Calculated properties

C vacancy near the interface of SiO2 on the polar faces of 4H-SiC (model 3), 3.2 Å into the 4H-SiC from interface 2, the C face, (000-1), of 4H-SiC against SiO2, at a site bonded to 4 Si by HISS (remark: one site in one model; shallow levels aren't counted; includes a wider rearrangement of the stack; the carrier is trapped on other atoms nearby; involves a charge that breaks a bond of the interface's own) -> stable charge with the Fermi level at the VBM of 4H-SiC 2 e, stable charge with the Fermi level at the CBM of 4H-SiC -2 e
tetragonal ZrO2:Sc,W (P42/nmc, 6.25% Sc and 3.12% W relative to all cations), stress-free, one quasi-random Zr29Sc2WO64 cell by r2SCAN+rVV10 -> density 6.110 g/cm³
reaction RhF6* → RhF5* + F* on Si-terminated MnP-type RhSi(011) (axes b < a < c) precovered with 7.6 I per nm², 1.58 nm² cell by harmonic transition-state theory on RPBE//rev-vdW-DF2 (remark: the layer rearranges into a higher form than its reference, and a lower one may exist; may be too fast, as any rise to the separated fragments isn't counted) -> log10 of the forward rate constant in s⁻¹ (200 °C) 11.1, log10 of the forward rate constant in s⁻¹ (300 °C) 11.3, log10 of the forward rate constant in s⁻¹ (400 °C) 11.5
clean Cu(100) surface, surface Cu atom (bonded to H and 8 Cu; level with the adsorbate-free surface's top heavy atom; one of 4 alike) beside reacted HBr (split into Br (on Cu) and H (on Cu)), coverage 0.99 per nm² by r2SCAN+rVV10 (remark: other products may be lower) -> bond length Cu-H 1.86 Å, shortest bond length Cu-Cu 2.45 Å, longest bond length Cu-Cu 2.53 Å
second intermediate in the aqueous cleavage of the Si-O bond of Si(CH2CH2CF3)(OH)2-OSiH3 (a cluster model of a low-k film or a silane's monolayer) by HF, 3 further explicit waters, etchant at 1 mol/L, associative path; at this point: adduct by B3LYP-D4/C-PCM -> Si-O distance (bond to the leaving group) 1.988 Å, Si-F distance (new bond) 1.701 Å, angle between the new bond and the bond to the leaving group 174 degrees
amorphous In-Ga-Zn oxide (In:Ga:Zn = 2:3:1), O atom (bonded to 1 In and 2 Ga; 3.34 Å from the defect) at an O vacancy (charge +2; the missing O was bonded to 2 Ga and 1 Zn; nearest metals Zn at 2.2 Å, In at 2.5 Å, Ga at 2.7 Å, Ga at 3.0 Å and Zn at 3.2 Å) by HSE06 on r2SCAN geometries (remark: such values missed their lab check; a learned potential made the glass) -> quadrupole coupling C_Q of ¹⁷O 4.97 MHz
aqueous HF attack on the In-O bond joining In(OH)2(H2O) and OZn(OH)(H2O)2 in a cluster model of an In/Ga/Zn/Sn oxide like IGZO or ITO, 3 further explicit waters, etchant at 1 mol/L, a path on which the metal first binds the new group by LC-ωPBE-D3(BJ)/SMD//B3LYP-D4 (remark: this method missed its lab check; includes the metal's uptake of water; the metal may hold too few waters; forms with a further bridge, which can be much lower, were left out) -> Gibbs energy of the reactant complex relative to the separated reactants (25 °C) -29.5 kJ/mol, Gibbs energy of the first transition state relative to the separated reactants (In-F forms, 25 °C) -9.5 kJ/mol, Gibbs energy of the intermediate relative to the separated reactants (with the bond whole and a new group other than water on the metal, 25 °C) -40.8 kJ/mol, Gibbs energy of the second transition state relative to the separated reactants (In-O breaks, 25 °C) -3.0 kJ/mol, Gibbs energy of the product complex relative to the separated reactants (25 °C) -25.7 kJ/mol
wurtzite-type ZnO(0001) capacitor with Zr-terminated ZrN(111) electrodes at zero bias, 8 cation planes thick, rock-salt ZrN strained to fit the film, single domain, at the interface that the polarization points toward by r2SCAN+rVV10 (remark: not checked against measurements; an interface reacted; the film reconstructed here) -> distance from the film's outermost cations to the electrode's first plane 3.17 Å, buckling of the electrode's first plane 0.00 Å, Bader charge of the nearer half of the electrode 12.18 e/nm², mean Bader charge of the film's outermost O -1.39 e, greatest height of the film's O beyond its outermost cations 2.01 Å
HfZrO4 [Pc], F_O-W_Hf associate, polar orthorhombic phase, Hf and Zr in alternate (001) planes, charge 0, spin 3/2, on the O site with 2 Hf and 1 Zr at a mean 2.11 Å, about C1 symmetry, nucleus: Zr with 7 O at 2.04 to 2.25 Å, 3.35 Å from the atom with the most spin by PBEsol on HSE06 geometries (remark: hardly checked against measurements for such a metal; the isotropic part is numerically unsure by about 3 MHz; the isotropic part lacks core polarization) -> isotropic ⁹¹Zr hyperfine coupling a -7.27 MHz
a shorted capacitor of wurtzite Zn0.67Mg0.33O (0001) between W(110) electrodes, 8 cation planes thick, ordered alloy with zigzag chains of the rarer cation, bcc W strained to fit the film, single domain, at the interface that the polarization points away from by r2SCAN+rVV10 (remark: not checked against measurements; the electrode is strained by up to 5.7%; an interface reacted) -> areal density of contacts from the film's Mg to the electrode's W 11.0 per nm², shortest length of contacts from the film's Mg to the electrode's W 2.84 Å, mean length of contacts from the film's Mg to the electrode's W 3.22 Å
amorphous indium gallium zinc oxide with an atomic ratio of In:Ga:Zn = 3:2:1, Ga atom (bonded to 4 O; 3.77 Å from the defect) at an O vacancy (charge +2; the missing O was bonded to 1 In, 1 Ga and 1 Zn; nearest metals Ga at 2.1 Å, Zn at 2.1 Å, In at 2.2 Å, Ga at 3.1 Å and Ga at 3.3 Å) by r2SCAN meta-GGA (remark: such values missed their lab check; a learned potential made the glass) -> quadrupole coupling C_Q of ⁷¹Ga -17.9 MHz, field-gradient asymmetry η 0.25
2H-WS2 [P63/mmc], Cl on S's site, net spin 0 μB at charge +1 and 1 μB at charge 0 by r2SCAN meta-GGA (remark: such barriers missed their lab check, and real ones can be far lower) -> classical capture barrier from the configuration-coordinate curves (hole capture at charge 0) 0.29 eV